DFT results

Crystal & Space group & Functional & Remark & Result \\
\hline
(0001)-oriented Ag$_6$Pd$_7$ surface & R-3m & RPBE & on the first side of (0001), next to Ag and Pd & dissociative adsorption barrier of gas-phase O$_2$ (RPBE) 0.52 eV; RPBE energy of O$_2$ fragments coadsorbed on neighboring sites 0.41 eV; O$_2$ dissociation TS energy (RPBE) 0.523 eV \\
(10-11)-oriented Zn$_2$Pt$_3$ surface & P-3m1 & RPBE & on (10−11), nearest to Pt & dissociative adsorption barrier of gas-phase O$_2$ (RPBE) 0.02 eV \\
(10-10)-oriented SnPd$_2$Sb surface & P-6m2 & RPBE & on the Sn side of (10−10), with the saddle 0.07 eV below the gas & dissociative adsorption barrier of gas-phase O$_2$ (RPBE) 0.00 eV \\
(113)-oriented Ag$_5$Pd$_6$Sb surface & Pmmm & RPBE & on (113), next to Pd and Sb & dissociative adsorption barrier of gas-phase O$_2$ (RPBE) 0.69 eV; dissociation barrier of adsorbed O$_2$ (RPBE) 0.77 eV; O$_2$ dissociation TS energy (RPBE) 0.695 eV \\
(110)-oriented Pd$_{13}$Te$_3$ surface & Fd-3m & RPBE & on the Pd4Te side of (110), with the saddle 0.05 eV below the gas & dissociative adsorption barrier of gas-phase O$_2$ (RPBE) 0.00 eV \\
(0001)-oriented BiCuSr surface & P6$_3$/mmc & RPBE & on (0001), with the saddle 3.11 eV below the gas & dissociative adsorption barrier of gas-phase O$_2$ (RPBE) 0.00 eV \\